LDA run on Y3C2Br (P-3m1), +1.5% biaxial strain in the (0001) plane, other dimensions held finished: mean distance to the closest neighbouring atom = 2.543 Å, shortest bond length from Br to its first coordination sphere = 3.080 Å, longest Br bond length in the first coordination shell = 3.080 Å
PBE run on Ag₃Cu₃Sn₂ (Pm, monoclinic), biaxially strained by +1% in the (100) plane finished: N(E) within ~0.2 eV of EF = 0.292 states/eV per atom, elastic strain energy = 0.802 meV atom⁻¹, avg. in-plane stress (+ = tension) = 0.806 GPa
LDA run on YScInN₃ (I4mm, tetragonal) finished: formation energy per atom = -1.5 eV atom⁻¹
LDA run on Nb2S3Se (P3m1), +2% biaxial strain in the (0001) plane finished: N(E) within ~0.2 eV of EF = 0.918 states/eV per atom
MACE-MPA-0 (machine-learned potential) run on RuNi₂Ga (Fm-3m, cubic) (remark: without LO-TO splitting) finished: highest phonon wavenumber at q = 0 (without LO–TO splitting) = 186 cm⁻¹
HSE06 run on KScCd₂F₈ (Cm, monoclinic) finished: theoretical Eg = 5.7 eV
PBE run on ScGa3C3 (P63/mmc), on the lattice of ScAl3C3 finished: theoretical Eg = 0.3 eV
PBEsol run on SnSi₃O₈ (Pmmm, orthorhombic) (remark: doubtful: it includes the strain energy of another functional's geometry) finished: energy relative to the ordered Immm structure = 48.31 meV atom⁻¹